formula  space group  system  theory  remark  result  experimental value
HfZrN2  P-6m2  Ta substituting for Zr, 1 in 9  DFT-PBEsol  -  density of states within about 0.4 eV of the Fermi level 0.253 states/eV per atom  -
Y3ZrO  Pm-3m  neutral Y interstitial, 40-atom cell  DFT-PBEsol  -  density of states within about 0.4 eV of the Fermi level 0.984 states/eV per atom  -
Ca$_{2}$SnO$_{4}$  Imma, #74  vanadium dopant on a Sn site, 1 out of 4  DFT (r2SCAN)  -  net spin moment of the cell 1 μB; largest spin moment on one atom 0.853 μB  -
Hf2Co2Zn  -  (010) film, about 10 Å thick (on the ordered crystal's own axes), with Cu for the outermost Co  hybrid DFT (HSE06)  -  calculated band gap 0.0 eV  -
ScZn$_{2}$  P$\bar{6}$2m, #189  -  DFT (r2SCAN)  -  lattice constant a 7.051 Å; lattice constant c 3.549 Å  -
Zr7C3N4  Cm  P substituting for N (site 2 of 4), 1 in 12  DFT (r2SCAN)  -  density of states within about 0.4 eV of the Fermi level 0.242 states/eV per atom  -
Ti$_{3}$GeO$_{8}$  P$\bar{4}$m2, #115  O$_{\mathrm{i}}^{0}$, 48-atom host supercell, chemical potentials taken from the elemental phases  DFT (r2SCAN)  -  formation energy 1.3 eV  -
YBiO$_{2}$F$_{2}$  P$\bar{4}$m2, #115  v$_{\mathrm{Y}}^{0}$, 24-site supercell  DFT (r2SCAN)  -  net spin moment of the cell 1 μB; largest spin moment on one atom 0.208 μB  -
SiO$_{2}$  C2/m, #12  P$_{\mathrm{Si}}$ (site 1 of 3), 1 out of 12  hybrid DFT (HSE06)  -  calculated widest gap near the Fermi level 4.173 eV; calculated gap between filled and empty levels 2.669 eV; net spin moment of the cell 1 μB; largest spin moment on one atom 0.126 μB  undoped SiO2 (phase not stated): band gap = 9.0 eV (indirect)
Al$_{4}$P$_{3}$N  Pm$\bar{3}$m, #221  -  PET-OMAD-S (machine-learned potential)  -  formation energy -0.2 eV/atom  -
Zr6CO2  -  (10-10) film, about 15 Å thick (on the ordered crystal's own axes), with Se for the outermost O  DFT-PBEsol  -  mean distance to the nearest neighbour 2.266 Å; height between the outermost atoms 14.68 Å; distance from a replaced site to the nearest atom of the rest of the film 2.570 Å  -
CrClBr$_{2}$  C2/m, #12  two-dimensional structure, 2-layer-thick film  r2SCAN+rVV10  -  mean distance to the nearest neighbour 2.426 Å; height between the outermost atoms 9.001 Å; mean spacing of the layers 6.121 Å  -
SnAu$_{2}$F$_{8}$  P$\bar{1}$, #2  two-dimensional structure, 1-layer slab  rVV10  doubtful  mean electron effective mass 3.02 m_e  -
BaAu$_{2}$GeTe$_{4}$  I222, #23  -  DFT-PBEsol  doubtful: it relaxed to a cell whose proportions differ from the given one's by over 8%  volume 31 Å³/atom  -
Y$_{5}$AsSb$_{4}$(100)  I4/mmm, #139  4.3 Å thin film  DFT-PBEsol  -  electron affinity 3.8 eV  -
La$_{2}$OS$_{2}$  Cmc2$_{1}$, #36  -  DFT-PBEsol  -  elastic Debye temperature 308.1 K  -